Computed values

At the r2SCAN on HSE06 geometries level, the silicon-vacancy pair (SiY–VO) in cubic yttria (charge 0, spin 1/2, on the Y site with 6 O at a mean 2.28 Å, about C1 symmetry, nucleus: Y with 5 O at 2.21 to 2.32 Å, 3.22 Å from the atom with the most spin) (remark: this charge is never the stable one; the isotropic part lacks core polarization) shows a ⁸⁹Y isotropic hyperfine coupling constant of 6.19 MHz and an anisotropic ⁸⁹Y hyperfine parameter b (A∥ = a + 2b) of -1.78 MHz.